Calculations on theta-alumina ((001)-plane biaxial strain: +0.5%) with PBE yield a calculated smallest direct gap of 4.689 eV. In the lab, unstrained Al2O3 (α, R-3c) shows a band gap of 8.8 eV (direct).

Calculations on Pb3ZrTi2O9 (space group P4mm) (+1.2% biaxial strain in the (100) plane) with SevenNet-0 (machine-learned potential) yield an energy relative to the unstrained cell of 1.378 meV/atom and a mean in-plane stress, positive in tension of 1.247 GPa.

Calculations on AlB3As4 (space group #44) (at a pressure of 3 GPa) with rev-vdW-DF2 (remark: doubtful: the average over energy may be far from the value at the Fermi level itself, and can even change the other way) yield a density of states within about 0.4 eV of the Fermi level of 0.159 states/eV per atom.

Calculations on silver chromium disulfide (AgCrS2) (space group #164) with PBEsol yield a density of 5.661 g/cm³, a mean distance to the nearest neighbour of 2.475 Å, a lattice constant a of 3.504 Å, a lattice constant c of 6.177 Å and a mean distance from the Ag site to its 6 nearest neighbours of 2.712 Å.